Calculated properties

r²SCAN+rVV10 run on Ag1 At5 Na4 [R-3m] finished: energy above the convex hull = 17 meV per atom, density = 6.02 g/cm3, E_form (SOC) = -0.914 eV per atom
r²SCAN+rVV10 run on Ca2Sb [P4/nmm] finished: first-neighbor distance r(Ca–Sb) = 3.18 Å
r²SCAN+rVV10 run on As1 Ba2 Bi1 Mg1 [Cmc2_1] finished: principal component of the electric field gradient at the magnesium site = -1.14 ×10²¹ V/m², Mg quadrupolar asymmetry parameter η_Q = 0.42, magnitude of e²qQ/h at the Mg site = 5.50 MHz, highest zero-field quadrupole resonance frequency of the Mg nuclei = 1.60 MHz, principal component of the electric field gradient at the bismuth site = -37.6 ×10²¹ V/m², Bi quadrupolar asymmetry parameter η_Q = 0.56
r2SCAN run on FeSi4P4 [P1] finished: principal component of the electric field gradient at the iron site = 2.49 ×10²¹ V/m², Fe quadrupolar asymmetry parameter η_Q = 0.28
r2SCAN run on NbGe [P212121] finished: first-neighbor distance r(Nb–Ge) = 2.58 Å, nearest-neighbour spacing d(Ge–Ge) = 2.63 Å
r2SCAN run on Hg1 O8 Th1 V2 [I-4m2] finished: number of electrons in occupied 3d states per V atom = 2.9, occupied V 3d band center relative to the valence band maximum = -2.79 eV, number of electrons in occupied 2p states per O atom = 4.8, occupied O 2p band center relative to the valence band maximum = -1.80 eV
r2SCAN run on Cr1 Ru5 [Cm], 99Ru Mössbauer spectrum finished: mean IS (vs. metallic Ru) = 0.06 mm/s
r2SCAN run on Ag3 B1 S3 [C2/c] finished: principal component of the electric field gradient at the boron site = 2.36 ×10²¹ V/m², B quadrupolar asymmetry parameter η_Q = 0.06, magnitude of e²qQ/h at the B site = 2.31 MHz, highest zero-field quadrupole resonance frequency of the B nuclei = 1.16 MHz